## Ti2CN in P4/mmm, vanadium atom occupying a Ti lattice site (next to 4 C and 2 N), on 1 of 16 sublattice sites
r2SCAN results
DOS within ~0.4 eV of EF: 0.317 states/eV per atom